Calculated properties

At the r²SCAN level, GaZn2Cu2 (C2/m) shows an average Bader volume per Cu atom of 12.8 Å3, an average Bader volume per Zn atom of 12.7 Å3 and an average Bader volume per Ga atom of 14.2 Å3.

At the r²SCAN level, Sn3ZnNi4La2 (P-4m2) shows an average Bader volume per La atom of 22.2 Å3, an average Bader volume per Ni atom of 16.7 Å3, an average Bader volume per Zn atom of 16.4 Å3 and an average Bader volume per Sn atom of 22.8 Å3.

According to r²SCAN, Rb2CaC2O6 (R-3m) has an average Bader volume per Rb atom of 23.6 Å3, an average Bader volume per Ca atom of 11.9 Å3, an average Bader volume per C atom of 3.4 Å3 and an average Bader volume per O atom of 15.9 Å3.

At the r²SCAN+rVV10 level, MoO3 (Pc) shows an average Bader volume per Mo atom of 9.3 Å3 and an average Bader volume per O atom of 13.6 Å3.

At the r²SCAN level, Al2Fe3Mn (Cmmm) shows an average Bader volume per Mn atom of 13.4 Å3, an average Bader volume per Fe atom of 14.8 Å3 and an average Bader volume per Al atom of 9.2 Å3.

According to r²SCAN, Ru2Nb2La (I4/mmm) has an average Bader volume per La atom of 22.3 Å3, an average Bader volume per Nb atom of 16.4 Å3 and an average Bader volume per Ru atom of 24.5 Å3.

According to r²SCAN, TiZr2 (Cmcm) has an average Bader volume per Zr atom of 23.3 Å3 and an average Bader volume per Ti atom of 17.6 Å3.

According to r²SCAN, Li2YPO (P4/mmm) has an average Bader volume per Li atom of 3.5 Å3, an average Bader volume per Y atom of 13.9 Å3, an average Bader volume per P atom of 35.8 Å3 and an average Bader volume per O atom of 16.6 Å3.

At the r²SCAN level, RuCa3O6 (P21/c) shows an average Bader volume per Ca atom of 11.6 Å3, an average Bader volume per Ru atom of 9.2 Å3 and an average Bader volume per O atom of 13.7 Å3.

At the r²SCAN level, AlCr4Se8 (F-43m) shows an average Bader volume per Al atom of 6.7 Å3, an average Bader volume per Cr atom of 10.6 Å3 and an average Bader volume per Se atom of 29.1 Å3.

At the r²SCAN+rVV10 level, Sr3RhP2 (Pnma) shows an average Bader volume per Sr atom of 20.5 Å3, an average Bader volume per Rh atom of 24.6 Å3 and an average Bader volume per P atom of 33.6 Å3.

At the r²SCAN level, BiNbO4 (Pnna) shows an average Bader volume per Bi atom of 19.8 Å3, an average Bader volume per Nb atom of 9.2 Å3 and an average Bader volume per O atom of 13.8 Å3.

At the r²SCAN+rVV10 level, Al(NO3)3·6H2O (C2/c) shows an average Bader volume per N atom of 5.9 Å3, an average Bader volume per H atom of 1.5 Å3, an average Bader volume per Al atom of 3.1 Å3 and an average Bader volume per O atom of 15.7 Å3.

According to r²SCAN, Th(BH4)3 (Fm-3c) has an average Bader volume per Th atom of 20.8 Å3, an average Bader volume per B atom of 3.7 Å3 and an average Bader volume per H atom of 9.8 Å3.

At the r²SCAN level, Ca2NiSn6 (Amm2) shows an average Bader volume per Ca atom of 15.1 Å3, an average Bader volume per Ni atom of 17.8 Å3 and an average Bader volume per Sn atom of 31.2 Å3.

According to r²SCAN, HfCu3Se4 (P-43m) has an average Bader volume per Cu atom of 15.4 Å3, an average Bader volume per Hf atom of 13.6 Å3 and an average Bader volume per Se atom of 31.1 Å3.